First-principles data

We ran DFT-r2SCAN on LiGeO2F (#6) and found that its net magnetization is 0.00 μB/atom. We ran DFT-r2SCAN on Nb6AsS7 (#174) and found that its bulk elastic modulus is 95 GPa. We ran DFT-r2SCAN on ZrMn2Fe4Sn6 (#65) and found that its formation energy per atom is -0.10 eV atom⁻¹. When RbKF2 (#194) is calculated with DD-r2SCANH with spin-orbit coupling, the computed energy band gap is 11.51 eV.